NbPd6Cu (Amm2); HSE06 hybrid DFT (remark: doubtful: it includes the strain energy of another functional's geometry); formation energy -0.40 eV atom⁻¹
Au6ZnGa (Fmmm); r2SCAN meta-GGA; spectral reflectance at 589 nm 77.03 %; refractive index n (λ = 589 nm) 1.093; extinction coefficient at 589 nm 3.828; refractive index n (λ = 193 nm) 1.600; extinction coefficient at 193 nm 1.549
Au3Bi (Pmmn); HSE06 hybrid DFT; formation energy 0.02 eV atom⁻¹
La2NiAlO6 (R-3); DFT-LDA; DOS within ~0.2 eV of EF 0.298 states/eV per atom; spin polarization around the Fermi energy 97.58 %; maximum site-projected spin moment 0.739 μB